Simulation summary

BaAl2Se4 in I422 by r2SCAN+rVV10 shifted to the HSE06 gap → refractive index at long wavelengths 2.22, electronic permittivity 4.94, refractive index at 589 nm 2.31, birefringence at long wavelengths 0.072, birefringence at 589 nm 0.083, Abbe number 19
CaCdCoF6 in P-31c by r2SCAN+U shifted to the HSE06 gap → refractive index at long wavelengths 1.51, electronic permittivity 2.29, refractive index at 589 nm 1.52, birefringence at long wavelengths 0.033, birefringence at 589 nm 0.034, Abbe number 66
tetragonal double perovskite strontium iron niobate by r2SCAN+U shifted to the HSE06 gap → refractive index at long wavelengths 2.16, electronic permittivity 4.66, refractive index at 589 nm 2.24, birefringence at long wavelengths 0.006, birefringence at 589 nm 0.007, Abbe number 19
Rb2CdI2Cl2 in I4/mmm by r2SCAN+rVV10 shifted to the HSE06 gap → refractive index at long wavelengths 1.83, electronic permittivity 3.35, refractive index at 589 nm 1.88, birefringence at long wavelengths 0.082, birefringence at 589 nm 0.104, Abbe number 22
C8H8N2O2 in P-1 by r2SCAN+rVV10 shifted to the HSE06 gap → refractive index at long wavelengths 1.85, electronic permittivity 3.41, refractive index at 589 nm 1.91, birefringence at long wavelengths 0.479, birefringence at 589 nm 0.552, Abbe number 18
UZr2Se6 in P-31m by r2SCAN+rVV10 shifted to the HSE06 gap → refractive index at long wavelengths 2.90, electronic permittivity 8.43, refractive index at 589 nm 3.57, birefringence at long wavelengths 0.620, birefringence at 589 nm 1.379, onset of direct absorption at 1 per μm 1.80 eV
Na2PrSmSe4 in P2/m by r2SCAN+rVV10 shifted to the HSE06 gap → refractive index at long wavelengths 2.40, electronic permittivity 5.76, refractive index at 589 nm 2.59, birefringence at long wavelengths 0.139, birefringence at 589 nm 0.190, onset of direct absorption at 1 per μm 3.24 eV
La2TiNbN5 in Cmc21 by r2SCAN shifted to the HSE06 gap → refractive index at long wavelengths 3.01, electronic permittivity 9.07, refractive index at 589 nm 3.37, birefringence at long wavelengths 0.256, birefringence at 589 nm 0.427, onset of direct absorption at 1 per μm 1.51 eV
Ca10AlTi8TaSi10O50 in P-1 by r2SCAN shifted to the HSE06 gap → refractive index at long wavelengths 1.91, electronic permittivity 3.66, refractive index at 589 nm 1.96, birefringence at long wavelengths 0.139, birefringence at 589 nm 0.160, Abbe number 29
C49H26 in P1 by r2SCAN+rVV10 shifted to the HSE06 gap → refractive index at long wavelengths 2.11, electronic permittivity 4.45, refractive index at 589 nm 2.46, birefringence at long wavelengths 0.885, birefringence at 589 nm 1.415, onset of direct absorption at 1 per μm 2.10 eV
Sr3Sn2S7 in Pbam by r2SCAN shifted to the HSE06 gap → refractive index at long wavelengths 2.46, electronic permittivity 6.05, refractive index at 589 nm 2.66, birefringence at long wavelengths 0.174, birefringence at 589 nm 0.189, onset of direct absorption at 1 per μm 1.53 eV
La2YAgS5 in Cmc21 by r2SCAN shifted to the HSE06 gap → refractive index at long wavelengths 2.69, electronic permittivity 7.25, refractive index at 589 nm 2.92, birefringence at long wavelengths 0.044, birefringence at 589 nm 0.046, onset of direct absorption at 1 per μm 1.65 eV